First-principles data

(201)-oriented As2S2Te surface [Cc, no. 9] by r2SCAN+rVV10 => E_surf 0.24 J/m²
(001)-oriented tetragonal As2BaFe2 surface by GGA-PBEsol => E_surf 0.74 J/m²
(110)-oriented GaMn4V3 surface [Im-3m, no. 229] by GGA-PBEsol => E_surf 2.90 J/m²
Na2Ti2NbTe5 [Pmm2], (001) surface by r²SCAN => E_surf 0.46 J/m²